First-principles data

We ran r2SCAN on O5Pb3Ti (P21, monoclinic) and found that its powder d_eff is 3.99 pm/V, its d_max for E(2ω) ∥ E(ω) is 6.94 pm/V and its Miller coefficient is 0.061 pm/V.
We ran r2SCAN on Na2O2 (P-62m, hexagonal) and found that its powder d_eff is 0.22 pm/V, its d_max for E(2ω) ∥ E(ω) is 0.32 pm/V and its Miller coefficient is 0.087 pm/V.
When Ga5P3Se2S (Pmm2) is calculated with r2SCAN, the powder d_eff is 31.2 pm/V, the d_max for E(2ω) ∥ E(ω) is 43.3 pm/V and the Miller coefficient is 0.097 pm/V.
When OSrTeZn (P63mc, hexagonal) is calculated with r2SCAN, the powder d_eff is 4.15 pm/V, the d_max for E(2ω) ∥ E(ω) is 7.03 pm/V and the Miller coefficient is 0.047 pm/V.